Computed values

r2SCAN gives Ag4SbS4 (space group Cmcm) an interband ε_2 averaged over 800–2500 nm of 3.3. r2SCAN+rVV10 predicts that Cs3Sc2ThTe6 (space group C2/m) has a d_NN(Sc–Te) of 2.99 angstrom, a d_NN(Th–Te) of 3.13 angstrom and a d_NN(Cs–Te) of 3.69 angstrom.